Calculated properties

Compound, Symmetry, System, Theory, Remark, Result
beta-gallium oxide, C2/m, "C incorporated on the O sublattice (C_O), threefold-coordinated O site with two tetrahedral Ga neighbors, neutral charge state, C relaxed off-center, defect concentration 1×10²⁰ cm⁻³", r2SCAN + T-matrix and Boltzmann transport, this method missed its lab check; the longest shear waves are probably too slow, mean phonon-defect scattering rate τ⁻¹ at 1 THz from the force-constant perturbation VK alone 0.21 ns⁻¹
zinc-blende InP, F-43m, "Au on In's site, neutral, 2 unpaired electrons, 1e20 defects/cm³", HSE06 (partly with r2SCAN force constants) + T-matrix and Boltzmann transport, "the same calculation in r2SCAN missed its lab check; leaves out scattering by the defect's spin or reorientation; from a small supercell, whose images affect the defect strongly", mean phonon-defect scattering rate τ⁻¹ at 0.5 THz from the force-constant perturbation VK alone 12 ns⁻¹; mean phonon-defect scattering rate τ⁻¹ at 1 THz from the force-constant perturbation VK alone 210 ns⁻¹; mean phonon-defect scattering rate τ⁻¹ at 1.5 THz from the force-constant perturbation VK alone 57 ns⁻¹; mean phonon-defect scattering rate τ⁻¹ at 2 THz from the force-constant perturbation VK alone 53 ns⁻¹; mean phonon-defect scattering rate τ⁻¹ at 3 THz from the force-constant perturbation VK alone 37 ns⁻¹
zinc-blende boron phosphide, -, "H at an interstitial site (H_i), net charge -1 per defect, number density 1 x 10^20/cm^3, scattering by free charge carriers excluded", HSE06 (partly with r2SCAN force constants) + T-matrix and Boltzmann transport, "the same calculation in r2SCAN missed its lab check on dopants that give free carriers; from a small supercell, whose images affect the defect strongly", mean phonon-defect scattering rate τ⁻¹ at 1.5 THz from the force-constant perturbation VK alone 0.0094 ns⁻¹; mean phonon-defect scattering rate τ⁻¹ at 2 THz from the force-constant perturbation VK alone 0.031 ns⁻¹; mean phonon-defect scattering rate τ⁻¹ at 3 THz from the force-constant perturbation VK alone 0.19 ns⁻¹; mean phonon-defect scattering rate τ⁻¹ at 4 THz from the force-constant perturbation VK alone 0.93 ns⁻¹; mean phonon-defect scattering rate τ⁻¹ at 6 THz from the force-constant perturbation VK alone 71 ns⁻¹; mean phonon-defect scattering rate τ⁻¹ at 8 THz from the force-constant perturbation VK alone 93 ns⁻¹
zinc-blende gallium arsenide, F-43m, "Al at an interstitial site (Al_i), net charge +3 per defect, number density 1 x 10^20/cm^3, scattering by free charge carriers excluded", PBEsol (partly with r2SCAN force constants) + T-matrix and Boltzmann transport, the same calculation in r2SCAN missed its lab check on dopants that give free carriers; the defect's scattering is probably a little low, mean phonon-defect scattering rate τ⁻¹ at 0.5 THz from the force-constant perturbation VK alone 0.011 ns⁻¹; mean phonon-defect scattering rate τ⁻¹ at 1 THz from the force-constant perturbation VK alone 0.32 ns⁻¹; mean phonon-defect scattering rate τ⁻¹ at 1.5 THz from the force-constant perturbation VK alone 13 ns⁻¹; mean phonon-defect scattering rate τ⁻¹ at 2 THz from the force-constant perturbation VK alone 71 ns⁻¹; mean phonon-defect scattering rate τ⁻¹ at 3 THz from the force-constant perturbation VK alone 56 ns⁻¹; mean phonon-defect scattering rate τ⁻¹ at 4 THz from the force-constant perturbation VK alone 280 ns⁻¹
bixbyite In2O3, Ia-3, "P on O's site, charge +1, P relaxed off the site, no free-carrier scattering, 1e20 defects/cm³", PBEsol (partly with r2SCAN force constants) + T-matrix and Boltzmann transport, the same calculation in r2SCAN missed its lab check on dopants that give free carriers; the defect's scattering is probably a little low, mean phonon-defect scattering rate τ⁻¹ at 0.5 THz from the force-constant perturbation VK alone 0.18 ns⁻¹; mean phonon-defect scattering rate τ⁻¹ at 1 THz from the force-constant perturbation VK alone 3.3 ns⁻¹; mean phonon-defect scattering rate τ⁻¹ at 1.5 THz from the force-constant perturbation VK alone 24 ns⁻¹; mean phonon-defect scattering rate τ⁻¹ at 2 THz from the force-constant perturbation VK alone 78 ns⁻¹; mean phonon-defect scattering rate τ⁻¹ at 3 THz from the force-constant perturbation VK alone 100 ns⁻¹; mean phonon-defect scattering rate τ⁻¹ at 4 THz from the force-constant perturbation VK alone 90 ns⁻¹
diamond cubic silicon, -, "Rh substitutional (Rh_Si), net charge +1 per defect, number density 1 x 10^20/cm^3, scattering by free charge carriers excluded", r2SCAN + T-matrix and Boltzmann transport, this method missed its lab check on dopants that give free carriers, mean phonon-defect scattering rate τ⁻¹ at 1 THz from the force-constant perturbation VK alone 0.041 ns⁻¹; mean phonon-defect scattering rate τ⁻¹ at 1.5 THz from the force-constant perturbation VK alone 0.20 ns⁻¹; mean phonon-defect scattering rate τ⁻¹ at 2 THz from the force-constant perturbation VK alone 0.60 ns⁻¹; mean phonon-defect scattering rate τ⁻¹ at 3 THz from the force-constant perturbation VK alone 4.2 ns⁻¹; mean phonon-defect scattering rate τ⁻¹ at 4 THz from the force-constant perturbation VK alone 83 ns⁻¹; mean phonon-defect scattering rate τ⁻¹ at 6 THz from the force-constant perturbation VK alone 77 ns⁻¹
3C-silicon carbide, -, "Pb incorporated on the C sublattice (Pb_C), electrically neutral, 1x10^20 defects/cc", PBEsol (partly with r2SCAN force constants) + T-matrix and Boltzmann transport, the same calculation in r2SCAN missed its lab check, mean phonon-defect scattering rate τ⁻¹ at 2 THz from the force-constant perturbation VK alone 0.14 ns⁻¹; mean phonon-defect scattering rate τ⁻¹ at 3 THz from the force-constant perturbation VK alone 0.80 ns⁻¹; mean phonon-defect scattering rate τ⁻¹ at 4 THz from the force-constant perturbation VK alone 3.5 ns⁻¹; mean phonon-defect scattering rate τ⁻¹ at 6 THz from the force-constant perturbation VK alone 66 ns⁻¹; mean phonon-defect scattering rate τ⁻¹ at 8 THz from the force-constant perturbation VK alone 180 ns⁻¹; mean phonon-defect scattering rate τ⁻¹ at 12 THz from the force-constant perturbation VK alone 110 ns⁻¹
B4 zinc oxide, -, "As incorporated on the O sublattice (As_O), uncharged, spin moment 1 μB per defect, 1e20 defects per cm³", HSE06 (partly with r2SCAN force constants) + T-matrix and Boltzmann transport, the same calculation in r2SCAN missed its lab check; leaves out scattering by the defect's spin or reorientation, mean phonon-defect scattering rate τ⁻¹ at 1.5 THz from the force-constant perturbation VK alone 42 ns⁻¹; mean phonon-defect scattering rate τ⁻¹ at 2 THz from the force-constant perturbation VK alone 130 ns⁻¹; mean phonon-defect scattering rate τ⁻¹ at 3 THz from the force-constant perturbation VK alone 82 ns⁻¹; mean phonon-defect scattering rate τ⁻¹ at 4 THz from the force-constant perturbation VK alone 73 ns⁻¹